Simulation summary

| Crystal | Space group | Theory | Remark | Energy of mixing from Ag2Mn2TiSe6 and Li2Mn2TiSe6 in the P-31m structure [meV/atom] |
|---|---|---|---|---|
| TiMn₂AgLiSe₆ | P312 | r2SCAN+rVV10 | doubtful: it includes the strain energy of another functional's geometry | -5.728 |